DFT results

compound  symmetry  system  functional  remark  result
interstitial O near the interface of amorphous Al2O3 on amorphous In3GaZn2O8  -  6.2 Å into the amorphous In3GaZn2O8 from interface 2, bonded to 1 In + 2 O at charge +2, bonded to 2 In + 1 Zn at charge -2  DFT-HSE06  one site in one model; a metastable level; not converged with the cell's size; this method missed its lab check; includes rebonding  ΔQ between the relaxed geometries of charge states +2 and +1 10.6 amu^½ Å
diamond cubic Si  Fd-3m  Al on Si's site next to N on Si's site, net spin 0 μB at charge 0 and 1 μB at charge -1  DD-r2SCAN  -  mass-weighted atomic displacement between the relaxed 0 and -1 charge states 4.58 amu^½ Å; largest single-atom relaxation between charge states 0 and -1 0.59 Å
monoclinic HfO2  P21/c  Ca on Hf's site next to interstitial F, net spin 1 μB at charge -2 and 0 μB at charge -3, in a metastable form at charge -3  HISS  one charge is never the lowest (negative U)  mass-weighted atomic displacement between the relaxed -2 and -3 charge states 3.42 amu^½ Å; largest single-atom relaxation between charge states -2 and -3 0.36 Å
monoclinic O2Zr  -  arsenic substituting for oxygen, on the O site with 3 Zr neighbours at a mean 2.09 Å, net spin 0 μB at charge +1 and 1 μB at charge 0, in a metastable form at charge +1  DD-r2SCAN  it has rearranged away from the named sites; one charge is never the lowest (negative U)  mass-weighted atomic displacement between the relaxed +1 and 0 charge states 4.96 amu^½ Å; largest single-atom relaxation between charge states +1 and 0 0.48 Å
ordered Hf0.5Zr0.5O2  Pc  magnesium substituting for hafnium adjacent to an oxygen vacancy defect, on the O site with 2 Hf + 1 Zr neighbours at a mean 2.11 Å, net spin 1 μB at charge +1 and 0 μB at charge 0  DFT-HSE06  one charge is never the lowest (negative U)  mass-weighted atomic displacement between the relaxed +1 and 0 charge states 2.75 amu^½ Å; largest single-atom relaxation between charge states +1 and 0 0.18 Å
monoclinic Ga2O3  -  carbon substituting for oxygen adjacent to an oxygen vacancy defect, on the O site with 3 Ga neighbours at a mean 1.91 Å and the O site with 4 Ga neighbours at a mean 2.01 Å, net spin 0 μB at charge 0 and 1 μB at charge -1  HISS  one charge is never the lowest (negative U)  mass-weighted atomic displacement between the relaxed 0 and -1 charge states 8.85 amu^½ Å; largest single-atom relaxation between charge states 0 and -1 1.00 Å
zinc-blende GaP  F-43m  Mo on Ga's site, net spin 1 μB at charge 0 and 0 μB at charge -1  DFT-r2SCAN  -  mass-weighted atomic displacement between the relaxed 0 and -1 charge states 0.91 amu^½ Å; largest single-atom relaxation between charge states 0 and -1 0.03 Å
α-GaN  -  lithium substituting for gallium adjacent to magnesium substituting for gallium, net spin 1 μB at charge -2 and 0 μB at charge -3  DFT-r2SCAN  the pair isn't bound at some charges  mass-weighted atomic displacement between the relaxed -2 and -3 charge states 1.54 amu^½ Å; largest single-atom relaxation between charge states -2 and -3 0.17 Å
zinc-blende AsGa  -  tantalum substituting for gallium, net spin 1 μB at charge +1 and 2 μB at charge 0  DFT-r2SCAN  -  mass-weighted atomic displacement between the relaxed +1 and 0 charge states 1.22 amu^½ Å; largest single-atom relaxation between charge states +1 and 0 0.04 Å
rutile O2Sn  -  manganese substituting for tin, net spin 4 μB at charge +1 and 3 μB at charge 0  DD-r2SCAN  -  mass-weighted atomic displacement between the relaxed +1 and 0 charge states 2.93 amu^½ Å; largest single-atom relaxation between charge states +1 and 0 0.17 Å
alpha-Al2O3  R-3c  interstitial copper atom, net spin 1 μB at charge 0 and 0 μB at charge -1, in a metastable form at charge -1  HISS  one charge is never the lowest (negative U)  mass-weighted atomic displacement between the relaxed 0 and -1 charge states 6.38 amu^½ Å; largest single-atom relaxation between charge states 0 and -1 0.65 Å
2H-AlN  -  strontium substituting for aluminum, net spin 3 μB at charge +2 and 2 μB at charge +1, in a metastable form at charge +1  DFT-r2SCAN  the spin is unsure; one charge would lose its carrier to a band  mass-weighted atomic displacement between the relaxed +2 and +1 charge states 1.73 amu^½ Å; largest single-atom relaxation between charge states +2 and +1 0.14 Å
zinc-blende SeZn  -  zinc vacancy defect, net spin 1 μB at charge -1 and 0 μB at charge -2  DD-r2SCAN  -  mass-weighted atomic displacement between the relaxed -1 and -2 charge states 3.70 amu^½ Å; largest single-atom relaxation between charge states -1 and -2 0.23 Å
hexagonal BN  -  boron vacancy defect, net spin 1 μB at charge 0 and 2 μB at charge -1  HISS  may be a broken-symmetry spin state  mass-weighted atomic displacement between the relaxed 0 and -1 charge states 0.81 amu^½ Å; largest single-atom relaxation between charge states 0 and -1 0.10 Å
V_Ga close to the coherent In0.5Ga0.5As/InP(001) heterointerface, In0.5Ga0.5As strained to InP  -  8.1 Å into the In0.5Ga0.5As from interface 1, at a site bonded to 4 As  DFT-HSE06  one site in one model; one charge is only metastable; the defect moves or rebonds away from this site; a broken-symmetry spin state; this method missed its lab check; includes rebonding  ΔQ between the relaxed geometries of charge states 0 and -1 21.7 amu^½ Å
beta-N4Si3  P6_3/m  technetium substituting for silicon, net spin 2 μB at charge -5 and 1 μB at charge -6  DFT-r2SCAN  an unsure charge correction  mass-weighted atomic displacement between the relaxed -5 and -6 charge states 1.36 amu^½ Å; largest single-atom relaxation between charge states -5 and -6 0.09 Å